First-principles data

compound & system & functional & remark & result \\
\hline
isolated slab with 6 metal-atom layers built from bulk P21/c HfO2 in the (010) orientation & double-sided HCl adsorption, 2 per side per 26 Å² cell & one-shot HSE06 on r2SCAN+rVV10 orbitals and geometries & not checked against measurements & surface energy per unit area (mean of both faces, relative to the crystal and free HCl at 0 K) 0.00 J/m²; energy measured from the monoclinic (P21/c) bulk and a reservoir of free HCl at 0 K -1.0 meV per cation; adsorption energy per HCl relative to the bare film (negative if favorable) -1.181 eV \\
free-standing (100) slab of polar orthorhombic (Pca21) ZrO2 with 6 cation layers & c-axis polarization, NH-for-O substitution on both sides of the slab (2 per side, cell area 26 Å²) & HSE06 on r2SCAN+rVV10 geometries & not checked against measurements & surface energy per unit area (mean of both faces, relative to the crystal and free NH3 and H2O at 0 K) 2.67 J/m²; relative energy ΔE with the bulk m-phase (P21/c) and isolated NH3 and H2O at 0 K as reference states 777.8 meV per cation; E(parent bulk) − E(monoclinic P21/c bulk) 62.7 meV per cation; reaction energy ΔE per replacement of O with NH on the pristine film, consuming NH3 and releasing H2O (negative if favourable) 1.042 eV \\
a free-standing (100) film of 12 cation layers cut from antipolar orthorhombic (Pbca) Hf0.5Zr0.5O2 & indexed on a 10.0 × 5.2 × 5.1 Å cell, Hf and Zr in alternate planes, bare & LDA on r2SCAN+rVV10 geometries & not checked against measurements & surface energy per unit area (mean of both faces) 2.04 J/m²; ΔE vs. bulk monoclinic (P21/c) 308.9 meV per cation; E(parent bulk) − E(monoclinic P21/c bulk) 26.8 meV per cation; absolute value of the vacuum-level discontinuity across the film 0.00 eV \\